First-principles data

Li2Fe2PAs in #99
functional: MACE-MPA-0 (machine-learned potential)
formation energy from the elements: -0.5 eV atom⁻¹

NiFe in #166
functional: GGA-PBE
formation energy from the elements: 0.0 eV atom⁻¹

ZrN in P63/mmc
functional: GGA-PBEsol
formation energy from the elements: -1.9 eV atom⁻¹
expt.: ZrN (Fm-3m): formation enthalpy -87 kcal/mol (298 K)

CdCoS2 in #160
functional: DFT-LDA
remark: doubtful
formation energy from the elements: -0.4 eV atom⁻¹